Simulation summary

PBEsol run on HfFe2 (Fd-3m), no spin finished: atomic volume = 13.0 Å³/atom
r2SCAN+rVV10 run on hexagonal WSTe (P-6m2) finished: atomic volume = 21.6 Å³/atom
PBEsol run on Bi2FeAlO6 (C2/m) finished: atomic volume = 11.0 Å³/atom
PET-OMat-S+D3(BJ) (machine-learned potential) run on rhombohedral ordered Sc0.5In0.5N (R-3m) finished: atomic volume = 12.0 Å³/atom